First-principles data

## SnICl (Pnma)
r2SCAN+rVV10 results
electron density-of-states effective mass: 1.432 mₑ
effective electron mass m_n* in the direction of lowest mass: 0.25 mₑ
largest principal value of the conduction-band effective mass tensor: 2.71 mₑ
vertical energy gap from the conduction band edge to the next band up: 0.03 eV
DOS effective mass m_d* for holes: 3.866 mₑ
smallest principal effective mass of holes: 0.688 mₑ

## Li2BC (R3m)
PBE results
formation energy from the elements: -0.28 eV atom⁻¹

## Pb2Ru(CN)6 (No. 147)
r2SCAN+rVV10 results
magnetic moment per atom: 0.00 Bohr magnetons per atom

## TiVC (No. 160)
r2SCAN, from the optical spectrum results
Drude plasma frequency: 3.02 eV